DFT results

BaIrO5 (P-1), Ni substituting for Ir, 1 in 4 by vdW-DF2 → density of states within about 0.4 eV of the Fermi level 0.502 states/eV per atom, spin polarisation near the Fermi level -34.03 %, net spin moment of the cell 2.404 μB, largest spin moment on one atom 0.593 μB
nickel trialuminide (Pnma), Hg_{Al} defect (3-fold site), on 1 of 24 sublattice sites by r²SCAN+SOC → density of states within about 0.4 eV of the Fermi level 0.282 states/eV per atom